{"formula": "amorphous Ta2O5 with OH (rearranged, 3.1 HF adsorbed per nm²)", "case": "1.27 nm² cell", "xc": "r2SCAN+rVV10", "remark": "from a provisional projection; one patch of a glass that a learned potential made", "mean ICOHP of the intact back bonds to Ta before the modification (surface O bonded to 1 H of the added atoms) [eV]": -6.59, "mean ICOHP of the intact back bonds to Ta after the modification (surface O bonded to 1 H of the added atoms) [eV]": -4.21}